Simulation summary

r²SCAN+rVV10 shifted to the HSE06 gap predicts that NaTl₂AgI₄ (space group P2/m) has a refractive index at 589 nm (along b) of 2.44, a refractive index at 589 nm (along a) of 2.44 and a refractive index at 589 nm (perpendicular to the ab plane) of 2.59.